Calculated properties

| compound | system | functional | remark | reaction energy per molecule (from the uncoated surface and the gas, negative if favourable) [eV] |
|---|---|---|---|---|
| Cu(111) (clean surface) | ordered monolayer of the alkyne C20H38 (R-C≡CH → RCC* + ½ H2, R = octadecyl), coverage 3.64 molecules nm⁻², 1 per surface cell | optB88-vdW on rev-vdW-DF2 geometries | not checked against measurements | -2.74 |